DFT results

According to the learned potential PET-MAD (on structures that it relaxed and DFT didn't), spinel ZnGa2O4 (#227) (ion: Zn, by: vacancy) has a migration barrier for Zn by vacancies, by a learned potential of 0.69 eV and a migration barrier for Zn by vacancies in all three directions, by a learned potential of 0.69 eV.